crystal & space group & case & theory & remark & result \\
\hline
MnRuPdAl & No. 216 & in the MnRuNiAl lattice & PBEsol & without LO-TO splitting & highest zone-center phonon 351 cm⁻¹ \\
Ge2SnS2Se & No. 156 & - & r²SCAN & doubtful: it relaxed to a cell whose proportions differ from the given one's by over 8% & hole mass (harmonic mean over directions) 0.357 m_e; shear modulus (Hill average) 16.40 GPa; Young's modulus (Hill average) 40.78 GPa; elastic constant C11 85.55 GPa; elastic constant C12 27.20 GPa \\
In4RhCu & No. 97 & - & MS-B86bl & doubtful: it includes the strain energy of another functional's geometry & formation energy -0.21 eV per atom \\
TiSb2Rh9 & P-3m1 & - & PBEsol & - & elastic constant C33 437.8 GPa; elastic constant C44 100.3 GPa; Poisson's ratio (Hill average) 0.294; longitudinal speed of sound in a polycrystal 5.842 km/s; transverse speed of sound in a polycrystal 3.154 km/s; elastic Debye temperature 429.8 K \\
Hg2ZnSeTe2 & No. 119 & - & r²SCAN & doubtful: the gap is so narrow that the bands may be crossed or inverted & calculated band gap 0.02 eV \\
ordered Ba0.5Sr0.25Ca0.25 & No. 47 & - & LDA & - & formation energy 0.01 eV per atom \\
Cu3Ni3Sn2 & No. 69 & under biaxial strain of -3% in the (100) plane & PET-OMat-S (machine-learned potential) & - & lowest optical phonon at the zone centre (negative if imaginary) 73.84 cm⁻¹ \\
HgZnSeS & Cc & - & HSE06 & - & highest zone-centre vibration of the computed cell 298.5 cm⁻¹; energy of mixing from HgZnS2 and HgZnSe2 in the I-42d structure 4.030 meV/atom \\
B2 VRu & - & under biaxial strain of -3% in the (111) plane & PBEsol & without LO-TO splitting & highest zone-center phonon 137 cm⁻¹ \\
TiTaSi3C5 & P3m1 & - & PBEsol & - & volume 11.6 Å³ per atom \\
Ag2CdSnS4 & No. 6 & ε_[100] = +4.5%, uniaxial & GAM & - & energy relative to the unstrained cell 7.295 meV/atom; uniaxial stress, positive in tension 1.982 GPa \\
YSc2Al6 & No. 191 & - & HSE06 & without LO-TO splitting & highest zone-center phonon 425 cm⁻¹ \\